Calculations on CrCoPd₂ in P4/mmm with HSE06 (remark: doubtful: it relaxed to a cell whose proportions differ from the given one's by over 8%) yield a lowest Γ-point phonon frequency excluding acoustic modes (imaginary reported as negative) of 105.6 cm^-1.

Calculations on ordered InAs₀.₂₅Sb₀.₇₅ in P3m1 with r2SCAN yield an E_form of -0.3 eV per atom.

Calculations on Ru₂CuAl in Pmmm (on the lattice of Pt2CuAl) with LDA yield a density of electronic states g(E) within roughly 0.2 eV on either side of the Fermi level of 1.377 states/eV per atom and a mean magnitude of the group velocity on the Fermi surface of 3.048 10⁵ m/s.

With MACE-MPA-0 (machine-learned potential), we obtain for RbAgS in P6̄m2 a Voigt–Reuss–Hill shear modulus of 16.89 GPa, a polycrystalline Young's modulus (Hill) of 43.12 GPa, an elastic constant C11 of 75.43 GPa, an elastic constant C12 of 38.22 GPa, an elastic constant C13 of 13.01 GPa and an elastic constant C33 of 38.16 GPa.

Calculations on MgAg₃B in P6₃/mmc with PET-OMAD-S (machine-learned potential) yield a B0 of 107 GPa.

Calculations on AuInS2 in R-3m with LDA yield a lowest Γ-point phonon frequency excluding acoustic modes (imaginary reported as negative) of 62.83 cm^-1.

Calculations on Zr₂InN MAX phase (-0.75% biaxial strain in the (0001) plane) with PBEsol yield a cell volume per atom of 17 A^3/atom.

Calculations on Pd2AgGa in P4/mmm with PBEsol+DMFT yield a maximum long-time d-shell magnetic moment in the paramagnetic phase of 0.009 μB, a largest instantaneous d-shell magnetic moment of 0.680 μB and a mass enhancement factor of 1.017.

With PBE0, we obtain for Al₃B₂As₅ in Imm2 (-1.5% biaxial strain in the (100) plane) a calculated bandgap of 2.0 eV.

With vdW-DF-C09, we obtain for CuSiSO₂ in Pmc2₁ (at 1 GPa) a density of electronic states g(E) within roughly 0.2 eV on either side of the Fermi level of 0.447 states/eV per atom.

Calculations on Mg₂Cd₂S₃Se in R3m with PBEsol yield a lowest Γ-point phonon frequency excluding acoustic modes (imaginary reported as negative) of 30.38 cm^-1.

Calculations on Nb₂Ti₃Ir in R3̄m with r2SCAN yield a lowest Γ-point phonon frequency excluding acoustic modes (imaginary reported as negative) of 83.43 cm^-1.